Simulation summary

According to r²SCAN + T-matrix and Boltzmann transport, ruthenium on the silicon site in 4H-silicon carbide (4H, hex. Si site, net charge +1, 1 unpaired spin, 1E+20 defects/cc, excl. free-carrier scattering, orientation avg.) (remark: this method missed its lab check on dopants that give free carriers; the defect's scattering is probably a little low; leaves out scattering by the defect's spin or reorientation; rough, as its electronic state depends on the k-points; sensitive to a small gap between the defect's levels) has a κ_L (300 K, boundary MFP 20 nm) of 24.8 W/(m K), a κ_L (300 K, boundary MFP 100 nm) of 51.3 W/(m K) and a κ_L (300 K, boundary MFP 1000 nm) of 83.0 W/(m K). According to r²SCAN+rVV10//rev-vdW-DF2, the reaction Al(CH3)2Cl* → Al(CH3)Cl* + CH3* on Al-terminated RuAl(100) precovered with 2.5 (EtCp) per nm² (1.61 nm² surface supercell) (remark: the same calculation in rev-vdW-DF2 missed its lab check on clean surfaces' barriers; the barrier may be too high, as the path starts above the reactants' lowest state; the saddle has no imaginary mode on a rigid slab; the layer rearranges into a higher form than its reference, and a lower one may exist; the search may have missed a lower arrangement of the layer) has a transition-state energy relative to the adsorbed reactant of 1.32 eV and a transition-state energy referenced to the vapour-phase reactant of 0.16 eV. At the r²SCAN+rVV10 level, the reaction TiCl3* → TiCl2* + Cl* (further dissociation; following TiCl4 → TiCl3* + Cl*; the grafted Ti is bonded to seven Co of the surface) on bare Co(0001) (0.84 nm² cell) (remark: not checked against measurements) shows a forward activation energy of 0.49 eV and a reverse barrier of 0.15 eV. At the optB88-vdW//rev-vdW-DF2 level, the reaction MeCpH* → (MeCp)* + H* on Hf/N-terminated HfN(100) (MeCpH: 1-methylcyclopentadiene) (remark: not checked against measurements) shows a reaction energy for separately adsorbed reactants and products of -0.65 eV.